InLiF4 in #60 | r²SCAN | distance to the convex hull: 0.0 meV atom⁻¹ | cohesive energy: 4.20 eV atom⁻¹ | volumetric mass density: 4.75 g cm⁻³